| Crystal | Space group | Method | Calculated band gap [eV] |
|---|---|---|---|
| V8Mo4Cr | #12 | HSE06 | 0.0 |
| Rh3ReAs4 | #6 | HSE06 | 0.0 |